Calculated properties

amorphous In-Ga-Zn-O (In:Ga:Zn = 3:1:1), O vacancy (charge +1; the missing O was bonded to 3 In; nearest metals In at 2.0 Å, In at 2.1 Å, In at 2.3 Å, In at 3.3 Å and Ga at 3.6 Å)
functional: LAK on r²SCAN geometries
remark: not checked against measurements; a learned potential made the glass; it may ionize in a larger cell; this form is never the stable one in HSE06
overall ESR hyperfine broadening from In, Ga and H nuclei (standard deviation σ): 173.6 mT
standard deviation of the complete electron paramagnetic resonance line shape from hyperfine coupling to all indium, gallium and hydrogen nuclei but the single largest contributor: 117.4 mT
spin participation ratio (as a fraction of a cell of about 170 atoms): 0.118